wurtzite GaN with Mg on 16.7% of the cation sites and Si on 16.7% of the cation sites, (0001) film at -2% biaxial strain, one quasi-random Ga32Mg8Si8N48 cell, lowest unconstrained path found for polarization reversal in 48 formula units by HSE06 on r2SCAN+rVV10 geometries (remark: not checked against measurements) => ferroelectric switching barrier 105.3 meV per formula unit